DFT results

| crystal | symmetry | case | method | V/N [Å³ per atom] |
|---|---|---|---|---|
| trigonal Pt₃CuAl₂ | P3m1 | biaxially strained by +1.2% in the (0001) plane | rMS-RPBEl | 15 |